First-principles data

Ni3PdB2 in Pm was studied in HSE06, where its mean density of states in a window of roughly ±0.4 eV centred on EF equals 0.309 states/eV per atom.
A neutral missing Cu atom in PtNiCuAl in Pmmm, no. 47 (32-atom supercell) was studied in r2SCAN, where its mean density of states in a window of roughly ±0.4 eV centred on EF equals 0.359 states/eV per atom.
Within rev-vdW-DF2, Pt3TeSSe4 in P3m1 is found to have a mean density of states in a window of roughly ±0.4 eV centred on EF of 0.265 states/eV per atom.
A Hf-on-Yb substitution in YbVO4 in I4_1/amd, no. 141 (1/6 substitution) was studied in r2SCAN (remark: 4f moments left out), where its mean density of states in a window of roughly ±0.4 eV centred on EF equals 0.324 states/eV per atom, its spin polarisation in the vicinity of the Fermi level equals 38.76 %, its net spin magnetisation per cell equals 0.807 Bohr magnetons and its maximum atom-resolved spin moment equals 0.192 Bohr magnetons.
A Hf-on-Zr substitution in ZrRuNiIn in F-43m, no. 216 (1/8 substitution) was studied in r2SCAN, where its mean density of states in a window of roughly ±0.4 eV centred on EF equals 0.641 states/eV per atom.
Within r2SCAN, V2W in P63/mmc is found to have a mean density of states in a window of roughly ±0.4 eV centred on EF of 0.701 states/eV per atom.
Within PBEsol, a neutral Co-on-Sn antisite defect in Zr3CoAl3Sn2 in P31m, no. 157 (27-atom supercell) (remark: doubtful: the cells may be in different spin or electronic states, so their differences needn't come from the stated change) is found to have a mean density of states in a window of roughly ±0.4 eV centred on EF of 0.642 states/eV per atom.
A P-on-Se substitution (next to 3 Pt) in Pt3NiSe8 in R-3m, no. 166 (1/32 substitution) was studied in HSE06+D3(BJ), where its mean density of states in a window of roughly ±0.4 eV centred on EF equals 0.137 states/eV per atom.